Computed values

Ra2YPaO6 (P4/mnc)
functional: DFT-r2SCAN
formation energy: -3.6 eV per atom

KBa4BiP2 (Cmcm)
functional: r²SCAN+rVV10
formation energy: -1.0 eV per atom

PdPtI4 (C2/c)
functional: HSE06+D3
formation energy: -0.2 eV per atom

ordered SrHg0.5Cd0.5 (P4/mmm)
functional: DFT-r2SCAN
formation energy: -0.5 eV per atom

ordered Cs0.5K0.5FeO2 (P21)
functional: DFT-r2SCAN
formation energy: -1.8 eV per atom

Heusler Fe2TiAl
functional: DFT-r2SCAN
formation energy: -0.3 eV per atom

NpOsPt (Cm)
functional: DFT-PBE
formation energy: -0.3 eV per atom

Na6CuPd2O6 (Immm)
functional: DFT-r2SCAN
formation energy: -1.2 eV per atom

Th3Ni3Sb4 (I-43d)
functional: r²SCAN+rVV10
formation energy: -1.0 eV per atom

La3SmAl2 (Pmc21)
functional: DFT-r2SCAN
formation energy: -0.3 eV per atom

Na2CdO2 (C2)
functional: DFT-HSE06
formation energy: -1.1 eV per atom

defect chalcopyrite HgAl2S4
functional: r²SCAN+rVV10
formation energy: -1.0 eV per atom

calcium dicarbide (I4/mmm)
functional: r²SCAN+rVV10
formation energy: -0.1 eV per atom
observed: formation enthalpy = -59.8 kJ/mol, or -0.207 eV/atom (C11, 298 K)

RbGd2CuSe4 (Cmcm)
functional: r²SCAN+rVV10
formation energy: -1.7 eV per atom

V7O3 (C2/m), no spin
functional: DFT-r2SCAN
formation energy: -1.3 eV per atom

BaAg2Si2 (I4/mmm)
functional: DFT-r2SCAN
formation energy: -0.3 eV per atom

La2Os2Ir3B4 (Fmmm)
functional: DFT-PBE
formation energy: -0.6 eV per atom

SnI2F2 (C2/m)
functional: r²SCAN+rVV10
formation energy: -1.6 eV per atom

TaBP (Pnma)
functional: DFT-PBE
formation energy: -0.4 eV per atom

ScMgAu (P-62m)
functional: DFT-r2SCAN
formation energy: -0.6 eV per atom

apatite-type Pb3Bi2Ge3O12
functional: DFT-r2SCAN
formation energy: -1.5 eV per atom

VMnB2 (Cc)
functional: DFT-r2SCAN
formation energy: -0.6 eV per atom

TmMgAg (P-62m)
functional: DFT-PBE
formation energy: -0.3 eV per atom

RbAgS2 (P4/mbm)
functional: r²SCAN+rVV10
formation energy: -0.6 eV per atom

DyPd2Ga (P63/mmc)
functional: DFT-PBE
formation energy: -0.9 eV per atom

TiMoAl (P63/mmc)
functional: DFT-r2SCAN
formation energy: -0.3 eV per atom

NaNb2H7 (Cmcm)
functional: DFT-PBE
formation energy: -0.2 eV per atom

silver selenogallate (R-3m)
functional: DFT-PBE
formation energy: -0.3 eV per atom
observed: AgGaSe2 (I-42d): formation enthalpy = -0.6203 eV/atom (298 K, EMF)

TiCuSi (Pnma)
functional: DFT-r2SCAN
formation energy: -0.6 eV per atom

LiAlSBr2 (P3m1)
functional: DFT-r2SCAN
formation energy: -1.4 eV per atom

ThRuTe (F-43m)
functional: DFT-r2SCAN
formation energy: -0.8 eV per atom

Na4P2S6 (C2/m)
functional: r²SCAN+rVV10
formation energy: -1.0 eV per atom